Calculated properties

LuCuAl₄Ge₂ in R3̄m
functional: r²SCAN
formation energy: -0.38 eV per atom

MnPdSeS3 in Cm
functional: r2SCAN+rVV10
formation energy: -0.54 eV per atom

FeCo₉Zn₂ in P4/mmm
functional: r²SCAN
remark: doubtful: it includes the strain energy of another functional's geometry
formation energy: 0.02 eV per atom

MnAu2Ga in Fm-3m
functional: MACE-MPA-0 (machine-learned potential)
formation energy: -0.13 eV per atom